First-principles data

The Pt_Si defect in beta-silicon nitride (#176) (charge -3, spin 1/2, about C1 symmetry, nucleus: Si with 4 N at 1.66 to 1.77 Å, 3.26 Å from the atom with the most spin) was studied in r2SCAN on HSE06 geometries (remark: the isotropic part lacks core polarization), where its Fermi-contact hyperfine coupling a for silicon-29 equals 7.22 MHz and its ²⁹Si anisotropic HFCC A_aniso (A∥ = A_iso + 2A_aniso) equals -1.61 MHz. The (Hᵢ–Au_Si) defect complex in silicon-I (charge 0, spin 1, about Cs symmetry, nucleus: Si with 4 Si at 2.35 to 2.36 Å, 3.77 Å from the atom with the most spin, mean of 2 alike) was studied in DD-PBE0 on HSE06 geometries (remark: the ground state is unsure; the isotropic part lacks core polarization), where its Fermi-contact hyperfine coupling a for silicon-29 equals -8.85 MHz and its ²⁹Si anisotropic HFCC A_aniso (A∥ = A_iso + 2A_aniso) equals -2.22 MHz. The (C_Si–C_Si) defect complex in low quartz (silica) (charge +1, spin 1/2, about C1 symmetry, nucleus: Si with 4 O at 1.61 Å, 4.11 Å from the atom with the most spin) was studied in r2SCAN on HSE06 geometries (remark: the isotropic part lacks core polarization), where its Fermi-contact hyperfine coupling a for silicon-29 equals -2.11 MHz and its ²⁹Si anisotropic HFCC A_aniso (A∥ = A_iso + 2A_aniso) equals -0.50 MHz. Within DFT-HSE06, Co on Si's site in 4H-SiC (P63mc) (4H polytype, charge 0, spin 1/2, on the hexagonal site of Si, about Cs symmetry, nucleus: Si with 4 C at 1.88 to 1.90 Å, 3.08 Å from the atom with the most spin, mean of 2 alike) (remark: may be spin-contaminated; the isotropic part lacks core polarization) is found to have a Fermi-contact hyperfine coupling a for silicon-29 of -13.5 MHz and a ²⁹Si anisotropic HFCC A_aniso (A∥ = A_iso + 2A_aniso) of -0.69 MHz.